(Ca, Zr)-codoped Al0.75Sc0.25N in the rocksalt structure (8.33% and 8.33% of cation sites, respectively), stress-free, one quasi-random Al28Sc12Zr4Ca4N48 cell | r2SCAN+rVV10 (remark: this method missed its lab check) | energy relative to the wurtzite phase: 105.0 meV per formula unit
adlayer of Cp on Al/Cu-terminated θ-CuAl2(101), 1.41 nm² cell | rev-vdW-DF2 | work function (0.7 per nm²): 4.35 eV | mean Bader charge per adsorbate (0.7 per nm²): -0.61 e | work function (1.4 per nm²): 4.21 eV | mean Bader charge per adsorbate (1.4 per nm²): -0.64 e | work function (2.1 per nm²): 4.10 eV | mean Bader charge per adsorbate (2.1 per nm²): -0.65 e
Ag atom dissolved interstitially in amorphous Ru50Zr50, relaxed from the largest voids, mean over sites | PBEsol on r2SCAN geometries (remark: not checked against measurements; a learned potential made the glass) | solution energy (against bulk Ag): 0.34 eV | solution energy at the easiest hop's saddle (against bulk Ag): 1.46 eV
In-Ga-O in the amorphous phase (In:Ga at. ratio 1:2), O atom (bonded to 1 In and 2 Ga; 3.44 Å from the defect) at interstitial H (charge -1; as a hydroxyl; nearest metals Ga at 2.4 Å, Ga at 2.5 Å, Ga at 2.5 Å, In at 2.9 Å and Ga at 3.2 Å) | DFT-r2SCAN (remark: such values missed their lab check; a learned potential made the glass; metals trap two of the electrons, and in HSE06 such forms are almost never as stable as charge +1) | quadrupole coupling C_Q of ¹⁷O: 6.13 MHz | field-gradient asymmetry η: 0.54
gas-phase dissociation Hf(OMe)4(NMe3) → Hf(OMe)4 + NMe3 | ωB97M-V//ωB97X-D3(BJ) (remark: not checked against measurements) | bond dissociation energy at 0 K: 0.81 eV
In-Ga-Zn oxide (amorphous, 3:1:1 metal atomic ratio), O atom (neighbours Ga at 1.85 Å (which has 5 O), Ga at 1.95 Å (6 O), In at 2.16 Å (5 O)), defect-free, quenched sample 8, 1 eV broadening, energy scale calibrated to ZnO's measured peak | r2SCAN with a full core hole (remark: such values missed their lab check; a learned potential made the glass) | onset of the O K-edge absorption (where the cross-section reaches 0.25 Mb): 532.02 eV | centroid of the O K-edge absorption (over 528 to 548 eV): 538.66 eV | peak energy of the O K-edge absorption (1st of 4 peaks): 534.2 eV | peak energy of the O K-edge absorption (2nd of 4 peaks): 536.7 eV | peak energy of the O K-edge absorption (3rd of 4 peaks): 539.7 eV | peak energy of the O K-edge absorption (4th of 4 peaks): 541.6 eV
hydroxylated (-111) surface of monoclinic ZrO2 with 4.5 bridging OH groups per nm², Co atom (bonded to 7 C) of intact adsorbed CoCp(CO)2, coverage 0.75 per nm² | PBEsol ΔSCF on r2SCAN+rVV10 geometries (remark: its lab check passed, but had no case like this; its calibration, in a metal, may not carry over; less sure for a transition metal in a compound) | core-level Co 2p3/2 binding energy (from the vacuum level of the adsorbate-free surface, calibrated to one measured line): 786.04 eV
Mo3Al (Pm-3n), vacancy-assisted chromium migration, on Mo's site, paired with a vacancy of Mo | RPBE on r2SCAN geometries (remark: the same calculation in r2SCAN missed its lab check; an upper bound) | activation energy of diffusion at a fixed vacancy concentration: 2.91 eV
gaseous PHCl2, name: dichlorophosphine | binary-encounter-Bethe (BEB) theory on G0W0 levels//ωB97X-D3(BJ) (remark: not checked against measurements) | electron-impact ionization rate coefficient (Maxwellian electrons, kT = 2 eV): 2.3e-16 m³/s | electron-impact ionization rate coefficient (Maxwellian electrons, kT = 3 eV): 2.1e-15 m³/s | electron-impact ionization rate coefficient (Maxwellian electrons, kT = 5 eV): 1.5e-14 m³/s | electron-impact ionization rate coefficient (Maxwellian electrons, kT = 10 eV): 7.8e-14 m³/s
P21/c monoclinic phase of HfO2 with Sc dopants on 6.25% of cation sites and P co-dopants on 6.25%, stress-free, one quasi-random Hf28Sc2P2O64 cell | DFT-r2SCAN | mean static permittivity (at fixed strain): 17.3 | lowest principal static permittivity (at fixed strain): 14.5 | middle principal static permittivity (at fixed strain): 16.8 | highest principal static permittivity (at fixed strain): 20.7
Ta2N (tantalum heminitride) (P-31m), antimony-for-tantalum substitution | DFT-r2SCAN | Bader charge of Sb: -0.21 e | magnetic moment of Sb: 0 μB | relaxation volume: 5.8 Å³ | shortest Sb-N distance: 2.34 Å | shortest Sb-Ta distance: 2.85 Å
p(2×2)-O on Ru(0001) at a quarter monolayer in hcp hollows, band of the skeletal bend at CH bonded to two C and Pt (mixed with the skeletal bend at C bonded to three C and Pt; the lower in wavenumber of 2 such; one mode per cell) at the reacting site after the step Pt(MeCp)Me3 → Pt(MeCp)Me2* + Me*, 1.0 nm² cell | r2SCAN+rVV10 (remark: the product may have lower forms) | share of the named motion in the band: 31 %
polar orthorhombic HfO2 (space group 29) with cation-site Ca at 6.25% and compensating O vacancies on 3.12% of the O sublattice, clamped to the polar phase's (111) plane at -2% biaxial strain, in its own lowest orientation, one quasi-random Hf30Ca2O62 cell | r2SCAN+rVV10 (remark: not checked against measurements) | calculated band gap (counting any defect levels): 4.0 eV
rupture of the Si–O linkage of Si(OSiH3)(OH)F-OSiH3 (a molecular model of SiO2) on attack by HF together with H3PO4 in water, 3 further explicit waters, etchant at 1 mol/L, its parts already together, associative path | ωB97M-V/C-PCM//B3LYP-D4 (remark: this method missed its lab check) | Gibbs energy of the reactant complex relative to the separated reactants (25 °C): 28.4 kJ/mol | Gibbs energy of the first transition state relative to the separated reactants (Si-F forms and H transfer, 25 °C): 39.7 kJ/mol | Gibbs energy of the second transition state relative to the separated reactants (H transfer, 25 °C): 47.5 kJ/mol | Gibbs energy of the second intermediate relative to the separated reactants (adduct, 25 °C): 31.7 kJ/mol | Gibbs energy of the third transition state relative to the separated reactants (Si-O breaks, 25 °C): 40.8 kJ/mol | Gibbs energy of the product complex relative to the separated reactants (25 °C): 24.6 kJ/mol
solution-phase equilibrium [Cu(NO3)(H2O)5]⁺ ⇄ [Cu(NO3)(OH)(H2O)4] + H⁺ (solvent: water), ligand, in any protonation state: nitrate | ωB97M-V/C-PCM//B3LYP-D4 with no outer waters and a literature proton hydration energy (remark: the same calculation in ωB97M-V/SMD missed its lab check) | pKa at 25 °C: 4.6
In-Zn-O in the amorphous phase (In:Zn at. ratio 1:3), Zn atom (bonded to 4 O; 3.29 Å from the defect) at an O vacancy holding one H (charge +1; as H on metal; the missing O was bonded to 1 In and 3 Zn; nearest metals Zn at 2.0 Å, Zn at 2.1 Å, In at 2.4 Å, Zn at 2.8 Å and Zn at 3.4 Å) | LAK on r2SCAN geometries (remark: such values missed their lab check; a learned potential made the glass) | quadrupole coupling C_Q of ⁶⁷Zn: 15.7 MHz